First-principles data

| Compound | Space group | System | Theory | Result |
|---|---|---|---|---|
| Ta3CN2 | P-62m | - | DFT (r2SCAN) | ΔEf -1.02 eV per atom |
| silicon dioxide (SiO2) | R32, rhombohedral | under an applied pressure of 10 GPa | DFT (PBEsol) | minimum optical phonon frequency ω_min at the Γ point (imaginary modes negative) -116.8 cm-1 |
| B3Rh2 | P6_3/mmc, hexagonal | - | PET-OMat-S (machine-learned potential) | incompressibility 253 GPa |
| FeRuSnZr | F-43m, cubic | - | RPA@r2SCAN | ΔEf -0.46 eV per atom |